formula, space group, theory, result
rhombohedral O6 Te1 W1, No. 148, r2SCAN meta-GGA, median optical transition energy E_med 5.646 eV; ΔE_mix vs. R3̄c TeO₃ and R3̄c WO₃ 2.318 meV atom⁻¹
rhombohedral As1 Mg1 Se3, No. 148, HSE06+BSE, median optical transition energy E_med 5.287 eV
Sc2In3AlN6, P31m, SCAN, median optical transition energy E_med 6.157 eV
orthorhombic Ag1 Cs1 Mg1 S2, No. 67, DD-RSH-CAM, median optical transition energy E_med 8.302 eV
Sb2SSe2, C2/m, HSE06+D3(BJ), median optical transition energy E_med 2.687 eV
cubic Mg1 O4 Te1, No. 216, r2SCAN meta-GGA, median optical transition energy E_med 9.579 eV
Cs3RbLi2Sb2, Pm, r2SCAN meta-GGA, median optical transition energy E_med 3.151 eV; ΔE_mix vs. Cmcm Cs₂LiSb and Cmcm Rb₂LiSb 2.58 meV atom⁻¹
tetragonal Au1 Cu1 O4 Rb10 Te2, No. 139, RS-DDH, median optical transition energy E_med 8.343 eV